Computed values

| Formula | Space group | Case | Method | Remark | Result |
|---|---|---|---|---|---|
| Cs2GeP2 | Ibam | -1.2% biaxial strain parallel to (100) | HSE06 | - | longest Ge bond length in the first coordination shell 2.354 Å; perpendicular strain ε⊥ along the (100) normal 0.998 % |
| HgZn5S6 | C222 | - | Stillinger-Weber (force field) | - | lowest zone-centre optic mode frequency (negative when imaginary) 81.93 cm⁻¹ |
| AgHg2InTe3Se | Cm | - | PBEsol | - | bulk elastic modulus 45 GPa |
| RbHS | Cmcm | +2% biaxial strain parallel to (001) | HSE06 | - | calculated band gap Eg 4.18 eV |
| Sc3SbS3 | Cm | - | r2SCAN | - | mean Sc-site bond distance (CN = 4) 2.583 Å |
| TaAlB | Cmcm | - | PBEsol | - | electron-phonon coupling strength λ 0.393; electron mean free path (EMFP) at 300 K 8.606 nm |
| Nb2RuNi | P4/mmm | - | BEEF-vdW | - | electronic density of states near the Fermi level (within about 0.2 eV) 0.934 states/eV per atom; mean magnitude of the group velocity on the Fermi surface 4.696 10⁵ m/s |
| CaPdAuAg | I-4m2 | - | GAM | doubtful: it includes the strain energy of another functional's geometry | formation energy from the elements -0.31 eV per atom |
| ZnAl2TiO6 | R3 | - | r2SCAN | - | formation energy from the elements -2.95 eV per atom |
| InAl2BP4 | R3m | - | HSE06 | - | calculated minimum direct energy gap 0.865 eV |
| HfCuGa5 | P4/mmm | - | r2SCAN+rVV10 | - | formation energy from the elements -0.21 eV per atom |
| ScZrTaO6 | P42nm | +1.2% biaxial strain parallel to (001) | B1WC | - | calculated band gap Eg 4.69 eV |